{"formula": "CaInCl3", "sg": "No. 63", "case": "neutral Cl vacancy (site 2 of 2), 30-atom cell, from the pure elements", "xc": "rVV10", "defect formation enthalpy ΔH_f [eV]": 4.36}
{"formula": "Sn5Ge3Si4", "sg": "No. 156", "case": "neutral Si vacancy (site 1 of 4), 36-atom cell, from the pure elements", "xc": "HSE06", "remark": "doubtful: it includes the strain energy of another functional's geometry", "defect formation enthalpy ΔH_f [eV]": 0.58}
{"formula": "YbNi2Si2", "sg": "No. 139", "case": "neutral Si vacancy, 25-atom cell, from the pure elements", "xc": "HSE06", "remark": "doubtful: it includes the strain energy of another functional's geometry", "defect formation enthalpy ΔH_f [eV]": 2.47}
{"formula": "RbLaTl2I6", "sg": "No. 146", "case": "neutral La antisite on the Tl site (site 1 of 2), 30-atom cell, from the pure elements", "xc": "r2SCAN", "defect formation enthalpy ΔH_f [eV]": -0.27}
{"formula": "SrHf3As4", "sg": "No. 194", "case": "neutral As vacancy (next to 6 Hf), 48-atom cell, from the pure elements", "xc": "BEEF-vdW", "remark": "doubtful: it includes the strain energy of another functional's geometry", "defect formation enthalpy ΔH_f [eV]": 2.74}
{"formula": "Hf2ZrS2Se4", "case": "neutral S antisite on the Se site (next to 2 Hf and 1 Zr) in a sheet, 27-atom cell, from the pure elements", "xc": "r2SCAN", "defect formation enthalpy ΔH_f [eV]": -0.38}
{"formula": "Nb3Ru5Co2Ag2", "sg": "Pm", "case": "neutral C interstitial, 24-atom cell, from the pure elements", "xc": "HSE06", "remark": "doubtful: it includes the strain energy of another functional's geometry", "defect formation enthalpy ΔH_f [eV]": 1.21}
{"formula": "Sc10Sn3Sb3", "sg": "P-62m", "case": "neutral Sb vacancy, 32-atom cell, from the pure elements", "xc": "LDA", "remark": "doubtful: it includes the strain energy of another functional's geometry", "defect formation enthalpy ΔH_f [eV]": 4.43}
{"formula": "Y4S3O4", "sg": "No. 38", "case": "neutral Y vacancy (site 2 of 3), 33-atom cell, from the pure elements", "xc": "r2SCAN", "defect formation enthalpy ΔH_f [eV]": 11.61}
{"formula": "Sr2Ga2Ge", "sg": "C2/m", "case": "neutral Sr interstitial, 30-atom cell, from the pure elements", "xc": "HSE06", "remark": "doubtful: it includes the strain energy of another functional's geometry", "defect formation enthalpy ΔH_f [eV]": 2.12}
{"formula": "Zr3Ge2SiN8", "sg": "No. 44", "case": "neutral interstitial Si, 28-atom cell, from the pure elements", "xc": "SevenNet-l3i5 (machine-learned potential)", "remark": "doubtful: the cells may differ in a second way, such as a distortion that only some of them made, so their differences needn't come from the stated change", "defect formation enthalpy ΔH_f [eV]": 0.01}
{"formula": "Hf2Zr2S5Se3", "sg": "No. 6", "case": "neutral S antisite on the Se site (site 3 of 3), 24-atom cell, from the pure elements", "xc": "LDA", "remark": "doubtful: it includes the strain energy of another functional's geometry", "defect formation enthalpy ΔH_f [eV]": -0.61}